First-principles data

Formula	Space group	System	Functional	Remark	Result
Sr2Cu3InGe4	P-4m2	-	DFT-LDA	-	N(E) within ~0.4 eV of E_F 0.320 states/eV per atom
monoclinic MnPS3 (manganese phosphorus trisulfide)	C2/m	Co at the Mn position, sublattice concentration 1/6	HSE03	-	calculated HOMO-LUMO gap 2.408 eV; total spin magnetic moment of the cell 2 μ_B; largest atomic spin magnetic moment 4.452 μ_B
rhombohedral La2MgMnO6 (11-20) surface	R-3	8.2-Å-thick slab	SevenNet-l3i5 (machine-learned potential)	-	γ_surf 0.95 J m⁻²
trigonal S4Se2Sn3	P3m1	Sb at the Se position (site 1 of 2), 25% Sb doping	r²SCAN+D3(BJ)	-	length of lattice vector a 3.700 angstrom; c 18.52 angstrom; average distance from the impurity site to the 3 nearest atoms 3.045 angstrom; atomic volume change ΔΩ/Ω_0 1.357 %
tetragonal BCoLaN	P4/nmm	-	MACE-MPA-0 (machine-learned potential)	-	E_f -1.00 eV per atom
HfSSe9Sn4	-	As at the Se position (site 2 of 9) in a sheet, sublattice concentration 1/18	HSE06 hybrid DFT	doubtful: it includes the strain energy of another functional's geometry	energy of substitution 2.43 eV
tetragonal BCoLaRh2	P4/mmm	neutral Rh monovacancy, 30-atom host supercell	GGA-PBEsol	-	average outward relaxation of the first-neighbor shell around the defect -0.134 angstrom; maximum host-atom displacement 0.183 angstrom
monoclinic Bi2O10Se3	C2/c	Au at the Se position (4-fold site), sublattice concentration 1/6	r²SCAN+rVV10	-	total spin magnetic moment of the cell 3 μ_B; largest atomic spin magnetic moment 0.447 μ_B
orthorhombic NbPTa2 (010) surface	Cmcm	4.8-Å-thick slab	HSE06 hybrid DFT	doubtful: it includes the strain energy of another functional's geometry	γ_surf 2.79 J m⁻²
monoclinic AlGaS2Se (010) surface	Cm	11.2-Å-thick slab	r2SCAN meta-GGA	-	IP 6.31 eV
ZnTiN2	Pna21	V substituting for Ti, 1 in 8	HSE06 hybrid DFT	-	calculated HOMO-LUMO gap 2.018 eV; total spin magnetic moment of the cell 1 μ_B; largest atomic spin magnetic moment 0.806 μ_B
tetragonal ordered Pd2PtAl0.5In0.5	I4/mmm	-	r2SCAN meta-GGA	-	E_f -0.54 eV per atom